Computed values

r2SCAN meta-GGA run on LaNiO2 (space group P4/mmm) finished: tensile strain at the peak stress = 48 %, ideal tensile strength along c = 39.2 GPa